First-principles data

crystal, symmetry, case, functional, remark, result, lab value
YScO3, R-3c, at 4.5 GPa, r²SCAN, -, a 5.612 angstrom; lattice constant c 13.42 angstrom; mass density 4.951 g/cm^3; ⟨d_NN⟩ 2.089 angstrom; minimum distance from O to its nearest neighbors 2.067 angstrom; largest O–ligand distance in the first coordination shell 2.174 angstrom, "YScO3 (perovskite, Pnma) at ambient pressure: density = 4.931 g/cm³ (from unit-cell volume)"
ClHg, "I4/mmm, no. 139", -, r2SCAN+D3(BJ), -, heat of formation -0.71 eV per atom, "formation enthalpy = -264.9 kJ/mol for Hg2Cl2 (calomel, 298.15 K)"
BaO₃Ta, "Pm3̄m, no. 221", -, AM05, -, density of electronic states g(E) within roughly 0.2 eV on either side of the Fermi level 0.226 states/eV per atom, -
Al₃As₂P, "P3m1, no. 156", -, PBE+D3(BJ), -, compression modulus 77 GPa, -
ordered Sn₀.₅Si₀.₅O₂, "C2/m, no. 12", -1% (100) biaxial strain, MACE-MPA-0 (machine-learned potential), -, atomic volume 20.4 Å^3/atom, -
Pb2GaNbO6, P4/mmm, on the lattice of Pb2InNbO6, PBE0@PBE, -, computed smallest direct gap 3.742 eV, -
As₄InSc₂Y, "I4/mmm, no. 139", -, PBEsol, without LO-TO splitting, maximum zone-center phonon frequency (no LO-TO splitting) 237 cm-1, -
ZrSe2, Fm-3m, -, GFN1-xTB (tight binding), -, atomic volume 23.2 Å^3/atom, -